First-principles data

## Zn2SnO4 (P4122) with W on 6.25% of the Sn sites (7.7×10²⁰ cm⁻³), periodic array of neutral dopants, at the undoped r2SCAN lattice, no spin-orbit coupling
DFT-r2SCAN results
remark: not checked against measurements; dopant states pin the Fermi level, so the carrier count is an estimate
doping-induced shift of the lowest sublevel of the split conduction band edge (majority spin): 0.011 eV
share of spectral weight held by the lowest level resulting from the splitting of the majority-spin CBM: 77 %
shift of the second-lowest majority-spin component of the split CBM relative to the undoped CBM: 0.083 eV
spectral weight of level 2 (second-lowest in energy) of the split conduction band edge, majority spin: 21 %

## B-site-doped BP (F-43m) with 6.7×10²⁰ C atoms per cm³ (1.56% of that sublattice), neutral dopants arranged periodically, fixed undoped r2SCAN cell, without spin-orbit interaction
LAK on r2SCAN geometries results
remark: not checked against measurements
ΔE<sub>C</sub> on doping, lowest sublevel of the split edge: -0.107 eV
CB-edge spectral weight in the lowest split level: 79 %
ΔE of the second-lowest split CBM level (doped minus undoped): 0.047 eV
spectral weight of the second-lowest level formed by splitting of the conduction band edge E<sub>c</sub>: 14 %

## P-doped InGaZnO<sub>4</sub> (R3m, 11.1% of Zn sites substituted, 1.4×10²¹ cm⁻³), gallium and zinc occupying different crystal layers, neutral dopant superlattice, r2SCAN cell parameters of the undoped host, site symmetry m (C<sub>s</sub>), SOC excluded
HSE06 on r2SCAN geometries results
remark: not checked against measurements; the host is distorted throughout the cell; another form is close in energy, and other methods may prefer it
ΔE<sub>C</sub> on doping, lowest sublevel of the split edge: -1.585 eV
CB-edge spectral weight in the lowest split level: 21 %
ΔE of the second-lowest split CBM level (doped minus undoped): 0.107 eV
spectral weight of the second-lowest level formed by splitting of the conduction band edge E<sub>c</sub>: 74 %

## Sn_Zn-doped MgZnO<sub>2</sub> (Pmc21) at 12.5% site fraction, 2.6×10²¹ Sn/cm³, neutral dopants arranged periodically in an ordered alloy, fixed undoped r2SCAN cell, without spin-orbit interaction
TASK on r2SCAN geometries results
remark: not checked against measurements; the host is distorted throughout the cell; the conduction band edge is ill-defined
ΔE<sub>C</sub> on doping, lowest sublevel of the split edge: -2.567 eV
CB-edge spectral weight in the lowest split level: 33 %
ΔE of the second-lowest split CBM level (doped minus undoped): 0.925 eV
spectral weight of the second-lowest level formed by splitting of the conduction band edge E<sub>c</sub>: 59 %